First-principles data

Task: estimate the HSE06 result for orthorhombic Ni2O5P [Fddd, no. 70].
Answer: density of states within about 0.4 eV of the Fermi level 0.089 states/eV per atom and largest spin moment on one atom 1.506 μB

Task: estimate the r²SCAN result for K on the Sr site in tetragonal strontium scandium palladium phosphide (Sr2ScPd7P3) [I-4m2, no. 119] (1/4 substitution).
Answer: density of states within about 0.4 eV of the Fermi level 0.418 states/eV per atom

Q: What does PBEsol give for the (010) face of orthorhombic gold antimonide (AuSb) [Pnma, no. 62] (film thickness 7.6 Å)?
A: The density of states within about 0.4 eV of the Fermi level is 0.431 states/eV per atom.

Task: estimate the LDA result for hexagonal manganese zinc carbide (Mn2ZnC) [P6_3/mmc, no. 194].
Answer: density of states within about 0.4 eV of the Fermi level 0.788 states/eV per atom, spin polarisation near the Fermi level 16.91 % and largest spin moment on one atom 1.774 μB

Task: estimate the HSE06 result for orthorhombic Gd3Pd3CdSn2 intermetallic [Amm2, no. 38].
Answer: density of states within about 0.4 eV of the Fermi level 0.456 states/eV per atom, spin polarisation near the Fermi level -4.25 % and largest spin moment on one atom 7.187 μB

Q: What does MS0 give for NbRh [Pmma]?
A: The density of states within about 0.4 eV of the Fermi level is 0.851 states/eV per atom.

Q: What does HSE12s give for Ge on the Bi site in orthorhombic BiSbSc2 [Pbcm, no. 57] (1/8 substitution)?
A: The density of states within about 0.4 eV of the Fermi level is 0.135 states/eV per atom.

Q: What does HSE06 give for Ge on the Ga site in cubic Zr6GaBi intermetallic [Pm-3, no. 200] (1/4 substitution)?
A: The density of states within about 0.4 eV of the Fermi level is 0.964 states/eV per atom.

Q: What does N12 give for ScRu2Ga2 [P4/mbm]?
A: The density of states within about 0.4 eV of the Fermi level is 0.437 states/eV per atom.

Task: estimate the PBEsol result for monoclinic ytterbium copper silicide (Yb3Cu4Si4) [C2/m, no. 12] (remark: doubtful: two programs disagree under PBEsol).
Answer: density of states within about 0.4 eV of the Fermi level 3.356 states/eV per atom

Q: What does r²SCAN give for a neutral Pt vacancy defect (site 3 of 3) in orthorhombic palladium platinum germanide (PdPt3Ge2) [Pmc2_1, no. 26] (supercell of 24 atoms)?
A: The density of states within about 0.4 eV of the Fermi level is 0.214 states/eV per atom.

Q: What does PBEsol give for Cr2GaC MAX phase [P63/mmc]?
A: The density of states within about 0.4 eV of the Fermi level is 0.896 states/eV per atom.

Task: estimate the HSE06 result for tetragonal CMo3N3Ta3 [P4mm, no. 99].
Answer: density of states within about 0.4 eV of the Fermi level 0.302 states/eV per atom

Q: What does OFR2 give for tetragonal hafnium titanium nitride (HfTi4N4) [I4/m, no. 87]?
A: The density of states within about 0.4 eV of the Fermi level is 0.463 states/eV per atom.

Task: estimate the r2SCAN+rVV10 result for Sn on the Pt site (site 2 of 2) in tetragonal FePt3 intermetallic [P4/mmm, no. 123] (1/24 substitution).
Answer: density of states within about 0.4 eV of the Fermi level 0.649 states/eV per atom, spin polarisation near the Fermi level 3.18 %, net spin moment of the cell 0.365 μB and largest spin moment on one atom 3.625 μB

Q: What does N12 give for Cd substituting for In in Mg2InBi [Pmmn] (1 in 8)?
A: The density of states within about 0.4 eV of the Fermi level is 0.444 states/eV per atom.